| Compound | Space group | System | Method | Result |
|---|---|---|---|---|
| orthorhombic Pb₃O₄ | Pbam | for T = 300 K | DFT (r2SCAN) | median speed (heat carriers along the worst direction) 1.2 km/s; median lifetime (heat carriers along the worst direction) 19 ps |
| tetragonal Cu₂MoSe₄ | P4̄2m | for T = 300 K | r2SCAN+rVV10 | median speed (heat carriers along the best direction) 1.5 km/s; median lifetime (heat carriers along the best direction) 20 ps |
| orthorhombic CuPtPS₂ | Cmc2₁ | for T = 300 K | DFT (r2SCAN) | median speed (heat carriers along the worst direction) 2.0 km/s; median lifetime (heat carriers along the worst direction) 60 ps |
| orthorhombic Na₂PdSe₂ | Cmc2₁ | for T = 300 K | DFT (r2SCAN) | median speed (heat carriers along the best direction) 2.0 km/s; median lifetime (heat carriers along the best direction) 3.6 ps |